{"formula": "monoclinic HfO2", "sg": "P2_1/c, No. 14", "case": "pair made of substitutional Nb on the Hf site and an interstitial N atom, charge -1, spin 1/2, about C1 symmetry, nucleus: Nb with 7 O at 2.00 to 2.33 Å and 1 N at 2.10 Å, part of the defect and with the most spin", "xc": "DD-PBE0 on HSE06 geometries", "remark": "transition-metal guests' couplings missed their lab check; this charge is never the stable one; the orbital term is left out, and may be large", "anisotropic hyperfine constant b of ⁹³Nb (A∥ = a + 2b) [MHz]": -90.9}